| formula | symmetry | system | theory | remark | result |
|---|---|---|---|---|---|
| amorphous multicomponent oxide with In, Ga and Zn cations in a mole ratio of 1:3:2 | - | Ga atom (bonded to 4 O; 2.59 Å from the defect) at an O vacancy (charge 0; the missing O was bonded to 1 In, 1 Ga and 1 Zn; nearest metals Zn at 1.7 Å, In at 2.0 Å, Ga at 2.6 Å, Zn at 3.2 Å and Ga at 3.6 Å) | HSE06 on r2SCAN geometries | such values missed their lab check; a learned potential made the glass | gallium-71 quadrupolar coupling C_Q 20.5 MHz |
| 3C-SiC | - | N at the C position paired with a C vacancy defect, 3C polytype, charge 0, spin 1/2, about Cs symmetry, nucleus: Si with 4 C at 1.88 to 1.89 Å, 3.05 Å from the atom with the most spin, mean of 2 alike | DFT-HSE06 | - | integrated spin magnetization in the atom's Voronoi volume 0.008 electrons; l = 0 projected spin population in the atom's PAW sphere 0.001 electrons; integrated p spin density inside the atomic PAW sphere 0.003 electrons; atomic d spin population ρd (PAW sphere) 0.001 electrons |
| SiF4 adsorbed on hydroxylated α-Al2O3(0001) with 15.3 × 10¹⁴ bridging OH per cm² | - | molecular adsorption, coverage 0.73 nm⁻² | RPBE-D3//r2SCAN+rVV10 | not checked against measurements; a bond of the surface opens | adsorption energy E_ads (negative = exothermic) -0.49 eV |
| 75% Zr-substituted polar orthorhombic HfO2 (Pca21) with layer-by-layer dopant filling of adjacent cation planes normal to a | - | zero stress, Zr24Hf8O64 supercell, homogeneous polarization switching via the tetragonal phase | r2SCAN+rVV10 | - | mean anion displacement relative to the cations 0.576 Å; effective charge per anion over the polarization reversal path -1.96 e |
| electron-impact ion-pair formation from gas-phase SeCl(NCO) giving Se(NCO)⁺ and Cl⁻ | - | - | r2SCAN-D4//ωB97X-D3(BJ) | not checked against measurements | thermochemical threshold Eth(0 K) 7.89 eV |
| indium zinc oxide (amorphous, 1 In per 1 Zn) | - | In atom (neighbours O at 2.08, 2.12, 2.12, 2.13 and 2.25 Å; nearest metal In at 3.20 Å; 4.37 Å from the defect) at an O vacancy (charge +1; the missing O was bonded to 3 In; nearest metals In at 2.2 Å, In at 2.2 Å, In at 2.4 Å, Zn at 3.2 Å and Zn at 3.4 Å) | LAK on r2SCAN geometries | not checked against measurements; a learned potential made the glass; it may ionize in a larger cell; the isotropic part lacks core polarization; this form is never the stable one in HSE06 | ¹¹⁵In isotropic hyperfine coupling constant 80.0 MHz; ¹¹⁵In hyperfine coupling tensor principal component (smallest in magnitude) 77.0 MHz; middle eigenvalue of the In-115 hyperfine matrix (ordered by magnitude) 78.0 MHz; principal ¹¹⁵In hyperfine coupling constant of greatest magnitude 86.0 MHz |
| H3PO4-mediated Si–O bond hydrolysis in Si(OSiH3)F2–OSiH3 (SiO2 cluster model) in water | - | with 3 extra explicit water molecules and 1 M etchant, via an associative route | ωB97M-V/SMD//B3LYP-D4 | this method missed its lab check | electronic energy of the pre-reaction complex with respect to the separated reactants -47.7 kJ/mol; electronic energy of TS1 (Si–O bond formation) relative to the isolated reactants -24.5 kJ/mol; electronic energy of the first intermediate (adduct) relative to the separated reactants -33.1 kJ/mol; ΔE(TS2, H transfer) relative to separated reactants -19.0 kJ/mol; electronic energy of the second intermediate (adduct) relative to the isolated reactants -30.9 kJ/mol; ΔEel of the H-transfer transition state TS3 vs. separated reactants -11.6 kJ/mol |
| the gas-phase reaction GaH2F → GaH + HF | - | - | transition-state theory on PBE0-D3(BJ) | not checked against measurements | log10 of the HPL rate constant k∞ in s⁻¹ at 200 °C -11.0; log10 of the HPL rate constant k∞ in s⁻¹ at 300 °C -6.6; log10 of the HPL rate constant k∞ in s⁻¹ at 400 °C -3.6 |
| NbRh | #10 | - | DFT-r2SCAN | not checked against measurements; the phonons aren't converged; the lattice has imaginary phonons at 295 K in one or more functionals | ρ·λ figure of merit along a (xx, constant mean free path) 6.75 ×10⁻¹⁶ Ω m²; ρλ product (constant mean free path), yy, along b 6.55 ×10⁻¹⁶ Ω m²; zz component of the ρλ product, constant mean free path approximation 11.8 ×10⁻¹⁶ Ω m²; ρλ product (constant mean free path), xz -0.238 ×10⁻¹⁶ Ω m²; direction-averaged ρ₀λ product (constant mean free path approximation) 7.77 ×10⁻¹⁶ Ω m² |
| amorphous In-Ga-Zn oxide (In:Ga:Zn = 2:1:1) | - | O atom (bonded to 2 In and 1 Ga; 2.40 Å from the defect) at interstitial H (charge +1; as a hydroxyl; nearest metals Zn at 2.5 Å, In at 2.7 Å, In at 2.8 Å, In at 3.2 Å and In at 3.2 Å) | HSE06 on r2SCAN geometries | such values missed their lab check; a learned potential made the glass | NQCC C_Q for ¹⁷O 4.15 MHz |
| HCOOH(ad) → HCOO(ad) + H(ad) on EtCp/Ru(0001) (EtCp precoverage 1.9 × 10¹⁴ cm⁻²) | - | in-plane cell area 1.59 nm² | harmonic transition-state theory on r2SCAN+rVV10//rev-vdW-DF2 | the same calculation in rev-vdW-DF2 missed its lab check on clean surfaces' barriers; any barrier to entering the layer is left out | log10 of the unblocked reaction probability per gas-surface encounter at 300 °C (no blocking by the layer) 0.0 |
| rearranged configuration of a-InGaZnO4 with surface OH after HF adsorption at 1.7 molecules/nm² | - | reaction HF(g) → HF(surface, split or whole), surface area of 1.16 nm² per cell | rev-vdW-DF2//r2SCAN+rVV10 | not checked against measurements; a rebuilt layer, which a real surface needn't reach; one patch of a glass that a learned potential made | average reaction energy from zero to this coverage -1.37 eV; mean energy of reaction for raising the coverage from 0.9 per nm² to this value -1.45 eV |
| tetragonal (P42/nmc) Hf0.5Zr0.5O2 with Si on 6.25% of the cation sites | - | clamped to the polar phase's (001) plane at 0% biaxial strain, in its own lowest orientation, one quasi-random Hf15Zr15Si2O64 cell | DFT-r2SCAN | not checked against measurements; the tetragonal cell is distorted, and is tetragonal only on average | calculated bandgap energy (counting any defect levels) 4.7 eV |
| H2O adsorbed on Rh(111) precovered with 9.9 CO per nm² | - | 1.01 nm² cell | rev-vdW-DF2 | - | Bader charge on the adsorbate (net) 0.12 e; change in surface work function after adsorption -0.32 eV; top harmonic vibrational frequency of the adsorbed species 3557 1/cm |
| gas-phase reaction Mo(EtCp)(CO)2(NO) → Mo(EtCp)(CO)(NO) + CO | - | - | a collision-limit estimate on ωB97M-V//PBE0-D3(BJ) | not checked against measurements | log10 of the upper limit to the high-pressure-limit rate constant (s⁻¹) at 200 °C -3.9; log10 of the upper limit to the high-pressure-limit rate constant (s⁻¹) at 300 °C -0.1; log10 of the upper limit to the high-pressure-limit rate constant (s⁻¹) at 400 °C 2.6 |
| amorphous SiO2 | - | one CH4 molecule, at one cell's lowest site, centred 3 Å from the nearest atom of the undisturbed glass, closest contact H to O 2.44 Å | r2SCAN on r2SCAN+rVV10 geometries | not checked against measurements; a learned potential made the glass | E_sol (vs. free gas, < 0 if bound) 0.01 eV |
| an O vacancy near the interface of amorphous HfO2 on amorphous SiO2 | - | 2.0 Å into the amorphous HfO2 from interface 1, total charge 0, reaction: among the atoms of the O vacancy + H2, a step that breaks Hf-H, Hf-O, Hf-H, Hf-O, Hf-O and Hf-H and forms Hf-O, Hf-H, Hf-O, Hf-O, Hf-O, Hf-O, Hf-H, Hf-H and O-Si | r2SCAN + harmonic transition-state theory | one path at one site in one model; a more direct path may be much lower; may include a change elsewhere in the stack; the start was held apart, and is no minimum; a doubtful saddle; no saddle lies above both ends; the start differs between HSE06 and r2SCAN; only H's modes are counted; no tunnelling; not checked against measurements | ratio of forward rate constants for H and D, kf(H)/kf(D), at 125 °C 1.0; ratio of forward rate constants for H and D, kf(H)/kf(D), at 400 °C 1.0 |
| an isolated pair of neutral Ba and Pt atoms | - | lowest electronic state found, the interaction energy over the bare nuclei's repulsion | scalar-relativistic r2SCAN | not checked against measurements | Coulomb screening function at an internuclear distance of 0.9 Å 0.00780; Coulomb screening function at an internuclear distance of 1 Å 0.00538; Coulomb screening function at an internuclear distance of 1.1 Å 0.00368 |
| Al2Sc | #227 | 0.2 at.% Sc-rich | RPBE + transition-state theory with r2SCAN vibrations | the same calculation in r2SCAN missed its lab check on diffusion in compounds; a lower path may exist | activation energy for net-transport (non-tracer) diffusion of whole formula units at 300 °C 1.45 eV; log10 of the mass-transport (not tracer) diffusion coefficient of whole formula units in cm²/s at 100 °C -23.7; log10 of the mass-transport (not tracer) diffusion coefficient of whole formula units in cm²/s at 300 °C -16.8; log10 of the mass-transport (not tracer) diffusion coefficient of whole formula units in cm²/s at 400 °C -14.9 |
| amorphous In-Ga-Zn oxide (In:Ga:Zn = 1:1:4) | - | Zn atom (with a share of the trapped electrons; neighbours O at 2.01, 2.02 and 2.04 Å; nearest metal Zn at 2.55 Å; 1.87 Å from the defect) at an O vacancy (charge 0; the missing O was bonded to 4 Zn; nearest metals Zn at 1.7 Å, Zn at 1.9 Å, Zn at 1.9 Å, Zn at 3.0 Å and In at 3.4 Å) | LAK on r2SCAN geometries | such values missed their lab check; a learned potential made the glass | ⁶⁷Zn quadrupole coupling C_Q (eQV_zz/h) -11.1 MHz; asymmetry parameter η of the electric field gradient tensor 0.30 |
| gaseous TaOCl⁻ | - | doublet, anion of: chlorooxotantalum | ωB97X-D3(BJ) | - | R_Ta–O 1.732 Å; R_Ta–Cl 2.401 Å; Cl–Ta–O valence angle 128 degrees |
| MoBr2 on the Si-terminated tetragonal MoSi2(112) surface at an initial O coverage of 12.1 atoms/nm² | - | in-plane cell area 1.24 nm² | r2SCAN+rVV10//rev-vdW-DF2 | the same calculation in rev-vdW-DF2 missed its lab check on clean surfaces; the surface itself rearranges; a bond is so stretched that an adsorbate may be little more than its pieces; the layer has a lower arrangement that the search missed; may include a further rebuilding of the surface | E_f [reference phases: Mo(s), HBr(g), H2(g)] -1.49 eV; change in adsorbate binding energy from the clean surface (positive = weakened, negative = strengthened) 1.95 eV |
| *MoOBr2 → *MoBr2 + *O over Mo(321) | - | - | RPBE//rev-vdW-DF2 | a pose with a barely broken bond is lower; further bonds break past the saddle | reaction barrier measured from the adsorbed reactant 0.14 eV |
| Cl-terminated Si(100)-(2×1) (one Cl per dimer atom) | - | one impact of a neutral 35 eV Ar atom, incident along the normal, aimed at a point 0.1 Å from the highest Si atom, on a line that passes 0.75 Å from Cl 1.9 Å above the top and 0.10 Å from Si at the top, slab at 0 K | r2SCAN molecular dynamics | one trajectory, not a mean | kinetic energy of the remaining atoms at the end of the simulation (554 fs) 7.09 eV; change in potential energy ΔU at the end of the trajectory, t = 554 fs 11.71 eV; total energy absorbed by the damping that represents the bulk at the final time of 554 fs 14.48 eV |
| substitutional Sn on one Al site 4.0 Å below the Al-terminated Al3Ti(110) surface | - | - | RPBE on rescaled rev-vdW-DF2 geometries | the same calculation in rev-vdW-DF2 missed its lab check on pure metals | energy change on replacing one aluminum atom with tin (source: solid α-tin, sink: solid aluminum) 0.67 eV |
| amorphous Ga-Zn oxide (Ga:Zn = 2:1) | - | Ga atom (neighbours O at 1.86, 1.89 and 1.93 Å; nearest metal Zn at 2.80 Å; 1.69 Å from the defect) with the most spin in its sphere at an O vacancy (charge +1; the missing O was bonded to 3 Ga; nearest metals Ga at 1.7 Å, Ga at 2.4 Å, Zn at 3.3 Å, Zn at 3.4 Å and Ga at 3.5 Å) | HSE06 on r2SCAN geometries | not checked against measurements; a learned potential made the glass; this method's Ga and In couplings were 30 to 70% too small in two measured radicals; the isotropic part lacks core polarization; this form is never the stable one in HSE06 | isotropic hyperfine parameter for ⁶⁹Ga 3310 MHz; smallest-magnitude principal component of the ⁶⁹Ga HFC tensor 3231 MHz; principal ⁶⁹Ga hyperfine coupling constant of intermediate magnitude 3234 MHz; largest-magnitude principal value of the ⁶⁹Ga hyperfine tensor 3465 MHz |
| pair of neutral B and Cd atoms in vacuum | - | μ < 0 if Cd is δ−, lowest-energy electronic solution found | scalar-relativistic r2SCAN | - | permanent dipole moment (PDM) at R = 0.125 Å -0.34 D; permanent dipole moment (PDM) at R = 0.15 Å -0.37 D; permanent dipole moment (PDM) at R = 0.2 Å -0.42 D; permanent dipole moment (PDM) at R = 0.25 Å -0.09 D; permanent dipole moment (PDM) at R = 0.3 Å -0.20 D; permanent dipole moment (PDM) at R = 0.35 Å -0.46 D |
| gaseous MoCl(OEt) | - | name: chloro(ethoxo)molybdenum | ωB97M-V//ωB97X-D3(BJ) | not checked against measurements | vertical ionization potential 7.78 eV; adiabatic ionization energy 7.34 eV; electron affinity at the fixed neutral geometry 0.91 eV; AEA 1.41 eV; first VDE of the corresponding monoanion 1.97 eV |
| N2O on the clean rutile SnO2(110) surface | - | molecular adsorption, coverage 0.78 nm⁻² | r2SCAN+rVV10 | - | surface preparation energy (distortion to the adsorption geometry) 0.05 eV; ΔE_def of the adsorbate 0.02 eV; ΔE_int of the deformed adsorbate and slab -0.72 eV; E_ads,nl (nonlocal dispersion part of the adsorption energy) -0.18 eV; change in zero-point energy upon adsorption 0.04 eV; top harmonic vibrational wavenumber of the adsorbate 2383 1/cm |
| added hydrogen atom in amorphous W2N | - | mean over cells, at the highest saddle of the easiest endless path | DFT-r2SCAN | a learned potential made the glass | distance from H to the nearest host atom 1.81 Å; coordination number of H 3.7 |
| atomic H adsorbed on bare hexagonal La2O3(0001) | - | coverage 0.83 per nm² | rev-vdW-DF2//r2SCAN+rVV10 | not checked against measurements | adsorption energy E_ads (negative = exothermic) -0.87 eV; adsorption energy per half H2 molecule consumed, free H2 as reference 1.56 eV |
| gaseous PtMe | - | name: methylplatinum | ωB97X-D3(BJ) | - | R_Pt–C 1.986 Å |